Calculated properties

[MACE-MPA-0 (machine-learned potential)] H2CdGeO4 in Pm: bulk modulus = 109 GPa
[MACE-MPA-0 (machine-learned potential)] monoclinic Cu1 Mg3 O6 Zn2 in Cm, #8: bulk modulus = 121 GPa
[PET-MAD-S 1.6 (machine-learned potential)] trigonal Br3 Cs2 Na1 in P-3m1, #164: bulk modulus = 15 GPa
[PET-MAD-S 1.6 (machine-learned potential)] monoclinic Al2 Ga3 In1 N6 in Cm, #8: bulk modulus = 187 GPa